PBEsol predicts that Pd2Si [P-62m] (-3% (11-20) biaxial strain) has a near-Fermi-level density of states (DOS, window half-width ≈ 0.2 eV) of 0.198 states/eV per atom, an energy difference ΔE with respect to the unstrained lattice of 14.09 meV per atom and a mean in-plane stress σ_∥ (positive = tensile) of -5.383 GPa. r2SCAN gives ZrV5 [Cmmm] a near-Fermi-level density of states (DOS, window half-width ≈ 0.2 eV) of 1.704 states/eV per atom. HSE06 gives LuScSi2 [Amm2] a near-Fermi-level density of states (DOS, window half-width ≈ 0.2 eV) of 0.397 states/eV per atom, a mean Fermi velocity ⟨v_F⟩ of 5.823 10⁵ m/s, a polycrystalline shear modulus in the Voigt-Reuss-Hill approximation of 75.58 GPa, an E_VRH of 182.6 GPa, an isotropic Poisson ratio (VRH) of 0.208 and a polycrystalline longitudinal sound velocity of 5.838 km/s. LAK gives Cs2NaNbOF5 [I4mm] a near-Fermi-level density of states (DOS, window half-width ≈ 0.2 eV) of 0.547 states/eV per atom. r2SCAN predicts that Ca2IrGaO6 [C2/m] (+1.5% (010) biaxial strain) has a near-Fermi-level density of states (DOS, window half-width ≈ 0.2 eV) of 0.376 states/eV per atom, a spin polarisation of the electronic states near the Fermi level of -97.09 %, a largest atomic spin magnetic moment of 1.115 μ_B, an energy difference ΔE with respect to the unstrained lattice of 4.751 meV per atom and a mean in-plane stress σ_∥ (positive = tensile) of 4.668 GPa. HSEsol predicts that Hg2BeTe3 [I4/mmm] has a near-Fermi-level density of states (DOS, window half-width ≈ 0.2 eV) of 0.377 states/eV per atom. PBEsol gives ZrNiSi2 [Cmcm] a near-Fermi-level density of states (DOS, window half-width ≈ 0.2 eV) of 0.213 states/eV per atom, a polycrystalline shear modulus in the Voigt-Reuss-Hill approximation of 75.66 GPa, an E_VRH of 197.8 GPa, an isotropic Poisson ratio (VRH) of 0.307, a polycrystalline longitudinal sound velocity of 6.756 km/s and a polycrystalline transverse sound velocity of 3.562 km/s. r2SCAN+rVV10 gives IrNiSi [P4/nmm] a near-Fermi-level density of states (DOS, window half-width ≈ 0.2 eV) of 0.772 states/eV per atom. MS0 predicts that Pd2HfGe2 [I4/mmm] (constrained to the Co2HfGe2 lattice) has a near-Fermi-level density of states (DOS, window half-width ≈ 0.2 eV) of 0.470 states/eV per atom. r2SCAN gives ScRhPtSn [I-4m2] (+1.5% (110) biaxial strain) a near-Fermi-level density of states (DOS, window half-width ≈ 0.2 eV) of 0.364 states/eV per atom, a mean Fermi velocity ⟨v_F⟩ of 3.126 10⁵ m/s, an energy difference ΔE with respect to the unstrained lattice of 7.714 meV per atom and a mean in-plane stress σ_∥ (positive = tensile) of 4.941 GPa. r2SCAN predicts that GeSi2C3 [P3m1] has a near-Fermi-level density of states (DOS, window half-width ≈ 0.2 eV) of 0.232 states/eV per atom. HSE12 gives V5Se2 [I4/mmm] a near-Fermi-level density of states (DOS, window half-width ≈ 0.2 eV) of 0.561 states/eV per atom.